[DD-RSH-CAM] rock-salt PbSe [Fm-3m], Cd on Pb's site: distance from the Cd atom to its nearest neighbour, Se (charge 0) = 2.90 Å, displacement of the Cd atom from the lattice site (charge 0) = 0.02 Å